Crystal; Symmetry; Case; Functional; Length of lattice vector a [Å]; c lattice constant [Å]; Average distance from the dopant site to its 12 nearest neighbors [Å]; per-atom volume change ΔV/V0 [%]
tetragonal Nb5Cu4Si4; #87; Au_Cu defect, 25% Au doping; r²SCAN; 10.30; 3.630; 2.743; 3.575